DFT results

Task: estimate the r²SCAN+rVV10//rev-vdW-DF2 result for the reaction Ru(cyclo[C(CHCH3)CHCHCHCH])(dmpd)* → Ru(dmpd)* + cyclo[C(CHCH3)CHCHCHCH]* on Ru(0001) (dmpd: 2,4-dimethylpentadienyl) (remark: this method puts whole depositions too far uphill).
Answer: reaction energy (each species adsorbed separately) -0.40 eV

Q: What does RPBE//rev-vdW-DF2 give for dissociation of adsorbed Mo(PF) into Mo* and PF* on Mo(110) (remark: this method puts whole depositions too far uphill)?
A: The reaction energy (each species adsorbed separately) is -0.03 eV.